{"compound": "CdInSbSe", "system": "film, in (11-20) orientation,, thickness: approx. 9 Å, indexing: ordered cell, substitution: Bi for outermost Sb", "method": "HISS+SOC", "CBM depth below vacuum [eV]": 3.50}
{"compound": "PuBr3 (plutonium bromide)", "space_group": "Cmcm", "system": "two-dimensional (2D) nanosheet, 1 layer thick", "method": "LDA+U", "CBM depth below vacuum [eV]": 4.89}